{"formula": "gaseous BF2(NH3)", "case": "name: amminedifluoroboron", "xc": "ωB97X-D3(BJ)", "vibrational zero-point energy [eV]": 1.307, "harmonic wavenumber of the lowest-frequency vibration [cm⁻¹]": 172, "highest harmonic vibrational frequency [cm⁻¹]": 3611}
{"formula": "an isolated pair of neutral Na and Hf atoms", "case": "lowest electronic state found, relative to the separate atoms", "xc": "scalar-relativistic PBE0", "remark": "not checked against measurements; lacks spin-orbit coupling, which matters here", "potential energy of interaction with the atoms 0.9 Å apart [eV]": 138.8, "potential energy of interaction with the atoms 1 Å apart [eV]": 91.88, "potential energy of interaction with the atoms 1.1 Å apart [eV]": 61.81, "potential energy of interaction with the atoms 1.2 Å apart [eV]": 41.79, "potential energy of interaction with the atoms 1.3 Å apart [eV]": 28.30, "potential energy of interaction with the atoms 1.4 Å apart [eV]": 19.31}
{"formula": "wurtzite GaN", "sg": "P63mc", "case": "Fe on Ga's site", "xc": "r²SCAN with HSE06 band edges", "remark": "this method missed its lab check on levels", "ZPL position for electron capture by a center of charge +1 [eV]": 2.68, "lattice relaxation energy for electron capture by the +1 charge state [eV]": 0.42, "average phonon energy for electron capture in charge state +1 [meV]": 75, "lower bound on the Huang–Rhys factor S for electron capture in charge state +1": 5.5, "classical barrier height Eb for radiationless electron capture at defect charge +1 [eV]": 3.08, "FWHM at 300 K of the luminescence from electron capture by a centre of charge +1 [eV]": 0.44}
{"formula": "Ru(0001) (clean surface)", "case": "reaction Hf(NMe2)4 → C8H23HfN4* + H* (by C-H scission; Hf(NMe2)4 = tetrakis(dimethylamido)hafnium) at a full inhibitor layer of (dimethylamino)trimethylsilane (bound by SiMe3(NMe2) → SiC5H14N* + ½ H2; 1.9 per nm²), 1.57 nm² supercell", "xc": "r²SCAN+rVV10", "remark": "the inhibitors move aside, over an unknown barrier", "net Bader charge of the reacting Ru atom at the TS [e]": 0.02, "net Bader charge of the reacting C atom at the TS [e]": 0.34, "net Bader charge of the reacting H atom at the TS [e]": -0.14}
{"formula": "CpH adsorbed on bare NiAl(110)", "case": "undissociated, 1.08 molecules/nm²", "xc": "r²SCAN+rVV10", "shortest C(adsorbate)-Ni(surface) bond length [Å]": 2.03, "largest change in d(C–C) from the free to the adsorbed molecule [Å]": 0.096}
{"formula": "O_S(inner) in freestanding 1L TiS3", "xc": "rev-vdW-DF2", "remark": "not checked against measurements", "formation energy in the neutral charge state with gas-phase O2 and α-S as references [eV]": -1.50}
{"formula": "amorphous-phase InGaZnO4", "case": "Zn atom (neighbours O at 1.88, 1.99 and 2.02 Å; nearest metal Ga at 2.84 Å; 1.96 Å from the defect) at an O vacancy (charge +1; the missing O was bonded to 1 Ga and 3 Zn; nearest metals Ga at 1.6 Å, Zn at 2.0 Å, Zn at 2.7 Å, Zn at 2.8 Å and Ga at 3.6 Å)", "xc": "LAK on r²SCAN geometries", "remark": "not checked against measurements; a learned potential made the glass; the isotropic part lacks core polarization; this form is never the stable one in HSE06", "zinc-67 isotropic hyperfine constant [MHz]": 30.2, "principal ⁶⁷Zn HFCC (smallest in magnitude) [MHz]": 20.2, "intermediate-magnitude ⁶⁷Zn A-tensor principal component [MHz]": 24.6, "principal ⁶⁷Zn hyperfine coupling constant of largest magnitude [MHz]": 45.8}
{"formula": "the gas-phase dissociation SiCl2(OtBu)⁺ → SiCl(OtBu)⁺ + Cl", "xc": "ωB97M-V//ωB97X-D3(BJ)", "remark": "not checked against measurements", "energy of dissociation at 0 K [eV]": 4.54}
{"formula": "β-Si3N4", "sg": "P63/m", "case": "interstitial Ag", "xc": "r²SCAN with HSE06 band edges", "remark": "a lower state may be missing; less sure for a partly filled d or f shell; the host's gap may be too narrow", "(1-/3-) CTL above the VBM [eV]": 5.32, "(1-/3-) CTL below the CBM [eV]": 0.44}
{"formula": "oxygen atom transfer between MoO3 and CO to give MoO2 and CO2 in the gas phase", "xc": "PBE0-D3(BJ)//ωB97X-D3(BJ)", "remark": "the same calculation in ωB97M-V missed its lab check on activation energies; the saddle lies below the separated products; part of the path wasn't followed, so the barrier may be higher", "enthalpy of the singlet transition state relative to the separated reactants at 298 K [kJ/mol]": -69.1}
{"formula": "the gas-phase protolysis NbI5 + CH3OH → Nb(CH3O)I4 + HI", "xc": "ωB97X-D3(BJ)", "reacting Nb-I bond length in reactant 1 [Å]": 2.60, "BO_Mayer(Nb–I) of the reacting bond in reactant 1": 1.27, "Hirshfeld charge of Nb in the first reactant [e]": 0.46, "H–O interatomic distance for the bond undergoing reaction in the second reactant [Å]": 0.96, "Mayer bond order of the reacting H-O bond in the second reactant": 0.98}
{"formula": "a-In-Zn-O (cation ratio In:Zn = 1:3)", "case": "In atom (bonded to 5 O at 2.12 to 2.20 Å), sample 3, generated by quenching, no defect introduced", "xc": "DFT-r2SCAN", "remark": "such values missed their lab check, which had only other elements; a learned potential made the glass", "nuclear quadrupole interaction constant C_Q(¹¹⁵In) [MHz]": -107, "electric field gradient asymmetry parameter": 0.63}